Calculations on Y$_{2}$Rh$_{12}$Si$_{7}$ (space group P-3) with RPBE yield an E$_{ad}$ of H using RPBE of -0.67 eV, a RPBE-calculated adsorption energy E$_{ads}$ for CO of -1.877 eV and a DFT-RPBE adsorption energy of atomic hydrogen minus that of CO of 1.21 eV.

Calculations on the (10-10) facet of HoY$_{3}$ (space group P6$_{3}$/mmc) with r²SCAN yield a specific surface energy of 1.09 J m⁻².

With r²SCAN, we obtain for the (111) facet of Pt$_{5}$AgSi (space group P4/mmm) a vacuum work function of 5.14 eV.

Calculations on AsS$_{2}$ (space group C2/m) with r²SCAN yield a cell volume per atom of 23.0 Å³/atom.

Calculations on CsNaTe (space group P4/nmm) with r²SCAN yield a net magnetic moment μ of 0.00 μB per atom.

With r²SCAN, we obtain for TaNb2W2 (space group I4/mmm) a modulus of rigidity of 56 GPa and a Young's modulus of 154 GPa.

With r2SCAN+rVV10, we obtain for Sc$_{4}$O$_{4}$Se$_{3}$ (space group Amm2) a net magnetic moment μ of 0.00 μB per atom.

Calculations on the (001) facet of Fe$_{7}$Co$_{4}$Ga (space group P-1) with r²SCAN yield a r²SCAN ΔE$_{ads}$(O) of -0.836 eV.

Calculations on the (100) surface of Zr3Ga3Al (space group C2/m) with r²SCAN yield a specific surface energy of 1.70 J m⁻².

With r²SCAN, we obtain for Ta6CN (space group P-31c) a net magnetic moment μ of 0.00 μB per atom.

With r2SCAN+rVV10, we obtain for the (011) facet of Y$_{3}$TaO$_{7}$ (space group C222$_{1}$) a χ (semilocal DFT) of 2.45 eV and a depth of the valence band maximum below the vacuum level in semilocal DFT of 6.53 eV.

With r²SCAN, we obtain for V$_{3}$SiC$_{2}$ (space group P6$_{3}$/mmc) an E$_{form}$ of -0.57 eV/atom.

Calculations on SrPt3O6 (space group Cmmm) with r²SCAN yield a crystal density of 10.33 g/cm^3, an energy above the convex hull of competing phases of 27 meV/atom and a cohesive energy of 4.76 eV/atom.

Calculations on Sr$_{2}$ErMoO$_{6}$ (space group P2$_{1}$/c) with HSE06 (remark: 4f levels left out) yield a calculated minimum direct band gap of 1.36 eV.

With r²SCAN, we obtain for the (105) facet of Co$_{5}$SiB$_{2}$ (space group I4/mcm) a specific surface energy of 2.55 J m⁻².

Calculations on a neutral O vacancy in Sr2TiRuO6 (space group C2/m) (O-rich) with r²SCAN yield an E$_{f}$ of 4.23 eV.

Calculations on Ca$_{5}$Si$_{3}$ (space group I4/mcm) (anion: Si) with r²SCAN yield a hydrolysis energy (forming SiH$_{4}$) of -2.97 eV per H₂O.

With r2SCAN+rVV10, we obtain for Sr2Pd6Sn (space group C2/m) a modulus of rigidity of 34 GPa and a Young's modulus of 93 GPa.

With r2SCAN+rVV10, we obtain for HgGa$_{4}$As$_{4}$S (space group Cm) a crystal density of 5.85 g/cm^3, an energy above the convex hull of competing phases of 17 meV/atom and a cohesive energy of 3.23 eV/atom.

Calculations on ilmenite-type ZnMnO$_{3}$ with r2SCAN+U+rVV10 yield a net magnetic moment μ of 0.60 μB per atom.

With HSE06, we obtain for Cs$_{2}$Zn$_{3}$SnP$_{4}$ (space group Ibam) a calculated bandgap of 0.95 eV.

Experimentally, BiFeO3 (R3c) has an ordered moment of 3.7 μB (perovskite, for Fe, neutron diffraction). Experimentally, BiFeO3 (rhombohedral R3c) has a saturation magnetisation of 0.0149 T (film, 298 K, weak ferromagnetism, maximum field 30 kOe, substrate contribution subtracted, magnetic hysteresis loop). With r2SCANh, we obtain for α-BFO a maximum local magnetic moment of 3.88 μ_B, a spontaneous magnetization of 0.00 T and an energy by which FM order is favored over the best competing order of -219 meV per magnetic atom.

With band alignment in G0W0 (on r2SCAN's bands), we obtain for the (001) facet of tetragonal barium molybdate a G0W0 ionization potential of 8.46 eV, a depth of the G0W0 quasiparticle conduction band edge below the vacuum level of 1.88 eV, a CBM energy above the H⁺/H₂ redox level at pH 7 (G₀W₀) of 2.15 eV, an E(O2/H2O) − E$_{VBM}$ (G0W0, pH 7) of 3.21 eV and a lesser of the water reduction and oxidation margins at pH 7 from G_0W_0 band edges of the most stable face of 2.15 eV.

Experiment gives HfSiO4 (amorphous) a band gap of 6.0 eV. With HSE06, we obtain for HfSiO4 (space group F-43m) a calculated bandgap of 6.30 eV.